Calculations on CHNH* on the Ni-terminated δ-Ni₂Si(100) surface (axes b < a < c) with RPBE//rev-vdW-DF2 (remark: the same calculation in rev-vdW-DF2 missed its lab check) yield a formation energy (against CH4(g), NH3(g) and H2(g)) of 1.87 eV.
Calculations on a C atom (bonded to 3 H and C; one of 4 alike) of intact adsorbed Si(OEt)4 on adsorbate-free CoSi₂(111) cut to expose an intact Si-Co-Si sandwich layer (adsorbate coverage of 0.91 per nm²) with RPBE ΔSCF on r2SCAN+rVV10 geometries (remark: its lab check passed, but had no case like this; the hole is probably overscreened in this small cell) yield a core-level C 1s binding energy (from the Fermi level, calibrated to one measured line) of 285.16 eV.
Calculations on bis(cyclopentadienyl)dihydridomolybdenum adsorbed on a full inhibitor layer of bis(dimethylamino)dimethylsilane (bound by SiMe2(NMe2)2 → SiC6H17N2* + ½ H2; 2.0 per nm²), less one molecule per cell, on bare (110) face of molybdenum (cell footprint 1.54 nm², gas pressure set to 10 Pa) with transition-state theory on rev-vdW-DF2//r2SCAN+rVV10 (remark: not checked against measurements; with estimated vibrations) yield a log10 of the equilibrium fractional coverage by the intact molecule, ignoring reactions (250 °C) of 0.0.
With binary-encounter-Bethe (BEB) theory on Hartree-Fock orbitals with an ωB97M-V threshold, we obtain for gaseous BF2(NH3) (name: amminedifluoroboron) (remark: not checked against measurements) a total electron-impact ionization cross section at 50 eV of 5.60 Å², a total electron-impact ionization cross section at 70 eV of 6.35 Å², a total electron-impact ionization cross section at 100 eV of 6.57 Å², a total electron-impact ionization cross section at 200 eV of 5.73 Å², a total electron-impact ionization cross section at 500 eV of 3.64 Å² and a total electron-impact ionization cross section at 1000 eV of 2.28 Å².
With r2SCAN on r2SCAN+rVV10 geometries, we obtain for a free-standing (101) slab of tetragonal (P42/nmc) HfO₂ with 5 cation layers (indexed with a = 3.6 Å, b = 3.6 Å, c = 5.2 Å, 1 × (O → 2 F) per 45 Å² surface cell on each side) (remark: not checked against measurements) an energy of the crystal that it was cut from relative to the bulk monoclinic (P21/c) phase of 147.5 meV per cation.
Calculations on the elementary step CCOH* + * → CCO* + H* on Ru(0001) with rev-vdW-DF2 yield a O-H distance in the transition state (breaking bond) of 1.36 Å, a magnitude of the transition state's imaginary frequency (rigid slab) of 1517 cm-1, a net Bader charge on the adsorbate in the transition state of -0.68 e and a zero-point correction to the forward barrier of -0.21 eV.
Calculations on gaseous VO2F (name: fluorodioxovanadium) with binary-encounter-Bethe (BEB) theory on Hartree-Fock orbitals with an ωB97M-V threshold (remark: not checked against measurements; its ionization threshold is unsure; Hartree-Fock's electronic state may differ from DFT's) yield a total electron-impact ionization cross section at 100 eV of 6.39 Å², a total electron-impact ionization cross section at 200 eV of 5.81 Å², a total electron-impact ionization cross section at 500 eV of 3.81 Å² and a total electron-impact ionization cross section at 1000 eV of 2.42 Å².
With ωB97M-V//ωB97X-D3(BJ), we obtain for the gas-phase dissociation HfEt(NMe2)2 → HfEt(NMe2) + NMe2 (remark: not checked against measurements; the spin-orbit correction may lower a closed shell slightly too much) a bond dissociation energy at 0 K of 3.76 eV.